detachment of the CCHCHCHCH ring from Rh(cyclo[CCHCHCHCH])(CH2CHCHCH2)* on Rh(100), with the ring and Rh(CH2CHCHCH2) both remaining adsorbed / harmonic transition-state theory on r2SCAN+rVV10//rev-vdW-DF2 (remark: the same calculation in rev-vdW-DF2 missed its lab check on barriers; an adsorbate's ring lies on the surface, and has nearly left its metal) / decadic logarithm of the forward rate coefficient in s⁻¹ at 200 °C: 4.0 / decadic logarithm of the forward rate coefficient in s⁻¹ at 300 °C: 5.5 / decadic logarithm of the forward rate coefficient in s⁻¹ at 400 °C: 6.5
the reaction Ir(EtCp)(chd)* → Ir(cyclo[C(CHCH3)CHCHCHCH])(chd)* + H* on Ir(211) precovered with 7.7 O per nm², 1.82 nm² cell, chd: 1,3-cyclohexadiene / harmonic transition-state theory on rev-vdW-DF2 (remark: this method missed its lab check on clean surfaces' barriers; an adsorbate's ring lies on the surface, and has nearly left its metal; DFT didn't follow the whole path; may be too fast, as any rise to the separated fragments isn't counted) / decadic logarithm of the forward rate coefficient in s⁻¹ at 200 °C: 4.6 / decadic logarithm of the forward rate coefficient in s⁻¹ at 300 °C: 6.0 / decadic logarithm of the forward rate coefficient in s⁻¹ at 400 °C: 7.1
reaction Ru(CH3)Cp(CO)2* → Ru(CH3)Cp(CO)* + CO* on Ru(0001) precovered with 10.1 O per nm², 1.59 nm² surface supercell / harmonic transition-state theory on optB88-vdW//rev-vdW-DF2 (remark: the same calculation in rev-vdW-DF2 missed its lab check on clean surfaces' barriers; may be too fast, as any rise to the separated fragments isn't counted) / decadic logarithm of the forward rate coefficient in s⁻¹ at 200 °C: 11.4 / decadic logarithm of the forward rate coefficient in s⁻¹ at 300 °C: 11.8 / decadic logarithm of the forward rate coefficient in s⁻¹ at 400 °C: 12.0 / log10 of the reactive uptake coefficient at 300 °C, excluding site blocking by the layer: 0.0
the reaction Mo(CH2CHCHCH2)3* → Mo(CH2CHCHCH2)2(CH2CHCCH2)* + H* on Mo(110) precovered with 9.1 NH per nm², 1.75 nm² cell / harmonic transition-state theory on rev-vdW-DF2 (remark: this method missed its lab check on clean surfaces' barriers; an adsorbed state may be short-lived; the layer has a lower arrangement that the search missed; may be too fast, as any rise to the separated fragments isn't counted) / decadic logarithm of the forward rate coefficient in s⁻¹ at 200 °C: 8.8 / decadic logarithm of the forward rate coefficient in s⁻¹ at 300 °C: 9.6 / decadic logarithm of the forward rate coefficient in s⁻¹ at 400 °C: 10.1